Calculated properties

RPBE run on diffusion of the pair of substitutional S and a vacancy on Al sites in bulk θ-CuAl2 (remark: the same calculation in r2SCAN missed its lab check) finished: migration activation energy = 0.80 eV
PBEsol on r2SCAN geometries run on TiRu in No. 221, vacancy-mediated migration of palladium, substituting for Ti, as a complex with a vacant Ti site (remark: not checked against measurements; an upper bound; activation energies built on it missed their lab check) finished: migration barrier in all three dimensions = 2.69 eV, maximum saddle-point energy of the dopant-moving jumps, with the lowest dopant–vacancy pair as zero = 2.69 eV
PBEsol on r2SCAN geometries run on TaC in Fm-3m, Rh migration by the interstitial mechanism (remark: not checked against measurements) finished: migration barrier in all three dimensions = 1.68 eV, dissolution energy of Rh at the rate-limiting saddle point (reference: bulk rhodium) = 10.04 eV
r2SCAN meta-GGA run on Ti2N in P42/mnm, Sc migration by the vacancy mechanism, on Ti's site, paired with a vacancy of Ti (remark: not checked against measurements; activation energies built on it missed their lab check) finished: migration barrier in all three dimensions = 2.41 eV, maximum saddle-point energy of the dopant-moving jumps, with the lowest dopant–vacancy pair as zero = 1.70 eV
HSE06 hybrid DFT run on cubic BAs in F-43m, Al migration by the interstitial mechanism, path: the lowest for long-range travel, charge +3 (remark: not checked against measurements) finished: migration barrier Em = 2.21 eV, migration volume ΔVm = ∂Em/∂P = 4.2 Å3, dE_m/dε for in-plane biaxial strain, (001) plane (ε > 0 in tension) = -58 meV/%, smallest signed change in migration barrier per unit tensile strain over all orientations, uniaxial stress along [110] = -59 meV/%, highest change in migration barrier per unit tensile strain over all orientations, uniaxial stress along [110] = 2 meV/%
PBEsol on r2SCAN geometries run on Pd₂Si in No. 189, vacancy-mediated migration of titanium, substituting for Pd, as a complex with a vacant Pd site (remark: not checked against measurements; activation energies built on it missed their lab check) finished: activation energy for migration within the (001) plane = 1.53 eV, maximum saddle-point energy of the dopant-moving jumps, with the lowest dopant–vacancy pair as zero = 1.53 eV
optB86b-vdW on r2SCAN geometries run on W in No. 223, chromium hopping between interstitial positions (remark: not checked against measurements; activation energies built on it missed their lab check) finished: migration barrier in all three dimensions = 0.76 eV
PBEsol on r2SCAN geometries run on Mo₃Si in No. 223, vacancy-mediated migration of cobalt, substituting for Mo, as a complex with a vacant Mo site (remark: not checked against measurements; an upper bound; activation energies built on it missed their lab check) finished: migration barrier in all three dimensions = 2.09 eV, maximum saddle-point energy of the dopant-moving jumps, with the lowest dopant–vacancy pair as zero = 1.28 eV
r2SCAN meta-GGA run on Ti₂CN in No. 141, osmium hopping between interstitial positions, ordered alloy (remark: not checked against measurements) finished: migration energy along [100] = 0.96 eV, migration barrier in all three dimensions = 1.32 eV, dissolution energy of Os at the rate-limiting saddle point (reference: bulk osmium) = 11.04 eV
HSE06 hybrid DFT run on diffusion of the pair of substitutional As and a vacancy on Si sites along the Σ3 (111)[1-10] symmetric tilt grain boundary in diamond-cubic Si, defect charge 0 (remark: not checked against measurements) finished: migration barrier along [1-10] = 1.13 eV, migration barrier along [11-2] = 1.13 eV, lowest activation energy for migration along the boundary minus that in the bulk = -0.05 eV, migration barrier in the easiest direction minus the bulk's, plus the segregation energy = -0.07 eV
PBEsol on r2SCAN geometries run on Mo₂N in No. 141, magnesium hopping between interstitial positions (remark: not checked against measurements; the host's order may not be its lowest; the perfect host can distort, which makes this less sure; a lower path may be missing) finished: migration barrier in all three dimensions = 0.60 eV, dissolution energy of Mg at the rate-limiting saddle point (reference: bulk magnesium) = 6.50 eV
PBEsol on r2SCAN geometries run on V2N in P-31m, Zr migration by the vacancy mechanism, on V's site, paired with a vacancy of V (remark: not checked against measurements; activation energies built on it missed their lab check) finished: migration energy along [001] = 2.70 eV, upper bound on the 3D migration barrier = 2.75 eV, maximum saddle-point energy of the dopant-moving jumps, with the lowest dopant–vacancy pair as zero = 1.84 eV
DFT (PBEsol) run on diffusion of the interstitial Al along the Σ5 (210)[001] symmetric tilt grain boundary in rock-salt TiN (remark: not checked against measurements; a path might leave an antisite behind) finished: migration barrier along [1-20] = 4.03 eV, lowest activation energy for migration along the boundary minus that in the bulk = -1.47 eV, migration barrier in the easiest direction minus the bulk's, plus the segregation energy = -9.03 eV
DFT (PBEsol) run on C interstitial diffusion within the plane of the Σ5 (210)[001] symmetric tilt GB in CsCl-type RuAl (remark: not checked against measurements) finished: migration barrier along [001] = 0.81 eV, migration barrier along [1-20] = 2.38 eV, lowest activation energy for migration along the boundary minus that in the bulk = -0.92 eV, migration barrier in the easiest direction minus the bulk's, plus the segregation energy = -1.59 eV
optB86b-vdW on r2SCAN geometries run on Al₃Ru₂ in No. 139, vacancy-mediated migration of indium, substituting for Al, as a complex with a vacant Al site (remark: not checked against measurements; an upper bound; activation energies built on it missed their lab check) finished: activation energy for migration within the (001) plane = 1.30 eV, upper bound on the 3D migration barrier = 3.62 eV, maximum saddle-point energy of the dopant-moving jumps, with the lowest dopant–vacancy pair as zero = 0.57 eV
r2SCAN meta-GGA run on θ-Al₂O₃ in No. 12, zirconium hopping between interstitial positions, path: the lowest for long-range travel along one line, charge +2 (remark: not checked against measurements) finished: migration barrier Em = 1.75 eV
DFT (PBEsol) run on diffusion of the pair of substitutional As and a vacancy on Si sites along the (011) twin boundary in MnP-type NiSi (remark: not checked against measurements) finished: migration barrier along [100] = 1.38 eV, migration barrier along [01-1] = 1.38 eV, lowest activation energy for migration along the boundary minus that in the bulk = -0.20 eV, migration barrier in the easiest direction minus the bulk's, plus the segregation energy = -0.47 eV
RPBE on r2SCAN geometries run on Mo₂C in No. 60, antimony hopping between interstitial positions, axes a < c < b (remark: not checked against measurements) finished: migration energy along [001] = 0.87 eV, migration barrier in all three dimensions = 2.14 eV, dissolution energy of Sb at the rate-limiting saddle point (reference: bulk antimony) = 8.25 eV
RPBE run on diffusion of the pair of substitutional Al and a vacancy on Si sites in bulk tetragonal WSi2 (remark: the same calculation in r2SCAN missed its lab check) finished: migration activation energy = 0.61 eV
DFT (PBEsol) run on diffusion of the pair of substitutional Si and a vacancy on Al sites along the Σ5 (310)[001] symmetric tilt grain boundary in CsCl-type IrAl (remark: not checked against measurements) finished: migration barrier along [001] = 1.26 eV, migration barrier along [1-30] = 3.83 eV, lowest activation energy for migration along the boundary minus that in the bulk = -1.31 eV, migration barrier in the easiest direction minus the bulk's, plus the segregation energy = -1.60 eV
optB86b-vdW on r2SCAN geometries run on TiSi₂ in No. 70, vacancy-mediated migration of antimony, on the Si sublattice, in a pair with one Si vacancy, cell setting with a < b < c (remark: not checked against measurements; activation energies built on it missed their lab check) finished: activation energy for migration within the (001) plane = 0.90 eV, upper bound on the 3D migration barrier = 0.98 eV, maximum saddle-point energy of the dopant-moving jumps, with the lowest dopant–vacancy pair as zero = 0.71 eV
PBEsol on r2SCAN geometries run on RuSi in No. 221, vacancy-mediated migration of rhenium, substituting for Si, as a complex with a vacant Si site (remark: not checked against measurements; activation energies built on it missed their lab check) finished: migration barrier in all three dimensions = 2.21 eV, maximum saddle-point energy of the dopant-moving jumps, with the lowest dopant–vacancy pair as zero = 2.01 eV
RPBE on r2SCAN geometries run on NbN in No. 187, tin hopping between interstitial positions (remark: not checked against measurements) finished: activation energy for migration within the (001) plane = 2.96 eV, upper bound on the 3D migration barrier = 3.29 eV, dissolution energy of Sn at the rate-limiting saddle point (reference: bulk tin) = 16.25 eV, E_int − E_min, with E_int for the true interstitial and E_min for the lowest-energy form, on a host site = 0.52 eV, direct interstitial hopping barrier (no intermediate substitutional configuration) = 2.85 eV
RPBE on r2SCAN geometries run on NiSi₂ in No. 225, vacancy-mediated migration of palladium, substituting for Si, as a complex with a vacant Si site (remark: not checked against measurements; a lower, disordered structure isn't counted; activation energies built on it missed their lab check) finished: migration barrier in all three dimensions = 1.32 eV, maximum saddle-point energy of the dopant-moving jumps, with the lowest dopant–vacancy pair as zero = 1.32 eV
PBEsol on r2SCAN geometries run on WN in Pm-3m, Mg migration by the interstitial mechanism (remark: not checked against measurements; a structure wasn't relaxed in its final electronic state) finished: migration barrier in all three dimensions = 7.74 eV, dissolution energy of Mg at the rate-limiting saddle point (reference: bulk magnesium) = 6.61 eV
r2SCAN meta-GGA run on body-centered cubic Nb, helium hopping between interstitial positions, path: the lowest for long-range travel (remark: an unconfirmed saddle) finished: migration barrier Em = 0.09 eV
PBEsol on r2SCAN geometries run on AlSc in No. 221, vacancy-mediated migration of niobium, substituting for Al, as a complex with a vacant Al site (remark: not checked against measurements; the whole cell distorts, so it may depend on the cell's size; an upper bound; activation energies built on it missed their lab check) finished: migration barrier in all three dimensions = 2.75 eV, maximum saddle-point energy of the dopant-moving jumps, with the lowest dopant–vacancy pair as zero = 2.17 eV
RPBE on r2SCAN geometries run on Ni₂Si in No. 62, vacancy-mediated migration of bismuth, Bi_Ni + V_Ni start, lowest-energy pair with Bi on the Si site, axes b < a < c (remark: not checked against measurements; an upper bound; activation energies built on it missed their lab check) finished: migration energy along [010] = 1.76 eV, upper bound on the 3D migration barrier = 1.86 eV, maximum saddle-point energy of the dopant-moving jumps, with the lowest dopant–vacancy pair as zero = 0.94 eV
DFT (PBEsol) run on zinc-blende BN, tantalum hopping between interstitial positions, path: the lowest for long-range travel, charge +2 (remark: not checked against measurements) finished: migration barrier Em = 2.10 eV, migration volume ΔVm = ∂Em/∂P = 0.8 Å3, lowest slope of migration energy vs. tensile biaxial strain in the (001) plane among hop orientations = -54 meV/%, strain derivative of the migration barrier for biaxial strain in the (001) plane (tensile positive), maximum over orientations = -7 meV/%, smallest signed change in migration barrier per unit tensile strain over all orientations, uniaxial stress along [110] = -179 meV/%, highest change in migration barrier per unit tensile strain over all orientations, uniaxial stress along [110] = 142 meV/%
optB86b-vdW on r2SCAN geometries run on Zr in No. 194, vacancy-mediated migration of manganese, substituting for Zr, as a complex with a vacant Zr site (remark: not checked against measurements) finished: activation energy for migration within the (001) plane = 0.87 eV, upper bound on the 3D migration barrier = 0.91 eV, maximum saddle-point energy of the dopant-moving jumps, with the lowest dopant–vacancy pair as zero = 0.87 eV, vacancy–solute binding energy, positive for attraction = -0.01 eV
RPBE on r2SCAN geometries run on Ta₄N₃ in No. 139, germanium hopping between interstitial positions, vacancy-ordered rock-salt structure (remark: not checked against measurements; a lower path may be missing) finished: activation energy for migration within the (001) plane = 4.47 eV, upper bound on the 3D migration barrier = 5.08 eV, dissolution energy of Ge at the rate-limiting saddle point (reference: bulk germanium) = 8.81 eV
r2SCAN meta-GGA run on rhombohedral perovskite AlLaO₃, oxygen-vacancy-assisted migration of oxygen-site chlorine, path: the lowest for long-range travel, charge +3 (remark: the pair may not be bound; an unconfirmed saddle; not checked against measurements) finished: migration barrier Em = 1.05 eV